Simulation summary

α-cristobalite SiO2(101) surface with 4.9 single silanol groups/nm², reaction O-H* + POCl3 → O-POCl2* + HCl (first ligand exchange), 1.63 nm² supercell by HSE06-D3(BJ)//r2SCAN+rVV10 with a ωB97M-V cluster correction (remark: r2SCAN+rVV10 missed its lab check on barriers) -> activation energy E_a measured from the adsorbed state 1.66 eV, relative energy of the TS (separated reactants = 0) 0.92 eV, transition-state energy relative to the adsorbed products 2.34 eV